SCAN predicts that In5Sb2PS3 in Pmm2 (remark: doubtful: it includes the strain energy of another functional's geometry) has an In$_{5}$Sb$_{3}$S$_{3}$–In$_{5}$P$_{3}$S$_{3}$ mixing energy (Pmm2 endmembers as reference) of 18.27 meV per atom.